Simulation summary

Compound	Symmetry	System	Theory	Result
Al5O12Y3 garnet	-	Na_Al, 16a site, CN = 6 (O), d_avg = 1.92 Å	HSE06	nearest-neighbour distance dNN of Na (neighbour: O), charge 0 2.08 Å; Δr(Na) from the lattice site, q = 0 0.29 Å; nearest-neighbour distance dNN of Na (neighbour: O), charge -2 2.20 Å; Δr(Na) from the lattice site, q = -2 0.00 Å
ferroelectric LiO3Ta	R3c, no. 161	Na_Ta	r2SCAN	nearest-neighbour distance dNN of Na (neighbour: O), charge 0 2.08 Å; Δr(Na) from the lattice site, q = 0 0.38 Å